First-principles data

Compound, Space group, System, measured, Theory, Remark, Result
intermetallic V2ReTc, Fm-3m, -, -, DFT (r2SCAN), -, net moment 0.0 μB per atom
PbPoO3, Cc, -, -, DFT (r2SCAN), -, density 9.20 g/cm³; energy above competing phases 35 meV/atom; cohesive energy 3.82 eV/atom
(011)-oriented B2NOF7 surface, P1, -, -, r²SCAN+rVV10, -, surface energy 0.1 J/m²
cesium tantalum fluoride CsTaF6, R-3, -, -, DFT (r2SCAN), -, bulk modulus 14 GPa
beta-Y2Si2O7, C2/m, -, "Y2Si2O7 (γ, P21/c): bulk modulus 112 GPa (ceramic)", DFT (r2SCAN), -, bulk modulus 148 GPa
zirconium tin oxide ZrSn3O8, P2/m, -, -, DFT (r2SCAN), -, "mean linear thermal expansion at 300 K in the full quasi-harmonic approximation by r2SCAN 3.4 10⁻⁶/K; share of the positive part of the expansion at 300 K that modes with a negative Grüneisen parameter cancel, by r2SCAN 13 %; ratio of the lattice thermal conductivity to the linear expansion at 300 K in r2SCAN 9.12 MW/m"
(121)-oriented Ti3Ru3AsP2 surface, Pnma, -, -, r²SCAN+rVV10, -, work function 4.3 eV
copper gallium fluoride CuGa2F7, C2/c, -, -, hybrid DFT (HSE06), -, calculated least direct gap 2.83 eV; calculated band gap with spin-orbit coupling 2.80 eV
CmVO4, I41/amd, -, -, r²SCAN+U, -, free path beyond which half of the heat is carried at 600 K by the Boltzmann equation in r2SCAN+U 23.5 nm; share of the heat-carrying phonons' scattering that is by four-phonon collisions at 600 K by the Boltzmann equation in r2SCAN+U 14.6 %
Gd6WO12, R-3, -, -, DFT (r2SCAN), -, lowest optical vibration at Γ 85 cm⁻¹
Mn2GeO6, P4_2/mnm, -, -, hybrid DFT (HSE06), -, calculated band gap 2.3 eV
Fe3Ge2O8, Pnnm, temperature: 300, -, Boltzmann equation in r²SCAN+U, without scattering by spins, mean lattice thermal conductivity at 300 K by the Boltzmann equation in r2SCAN+U 8.05 W/(m K); lattice thermal conductivity in r2SCAN+U at 300 K in the worst direction 3.51 W/(m K); ratio of the lattice thermal conductivity in r2SCAN+U at 300 K in the best direction to that in the worst 4.8
ytterbium beryllium phosphide YbBe2P2, P-3m1, "temperature: 300, grain: 50", -, Boltzmann equation in r²SCAN+rVV10, without scattering by electrons, mean lattice thermal conductivity at 300 K by the Boltzmann equation in r2SCAN 20.94 W/(m K); lattice thermal conductivity in its worst direction at 300 K by the Boltzmann equation in r2SCAN 14.84 W/(m K); ratio of the best direction's lattice thermal conductivity to the worst's at 300 K by the Boltzmann equation in r2SCAN 1.62; mean lattice thermal conductivity in r2SCAN with dispersion forces at 300 K in grains of 50 nm 8.5 W/(m K)
alpha-CuMoO4, P-1, temperature: 300, -, hybrid DFT (HSE06), -, share of the heat-carrying phonons' scattering that is by four-phonon collisions at 300 K by the Boltzmann equation in HSE06 30.7 %; free path beyond which half of the heat is carried at 300 K by the Boltzmann equation in HSE06 9.8 nm
CsAl(CN2)2, Pnma, -, -, r²SCAN+rVV10, -, volume 17 Å³ per atom
hR24-WB3, -, -, -, DFT (r2SCAN), -, volume 9 Å³ per atom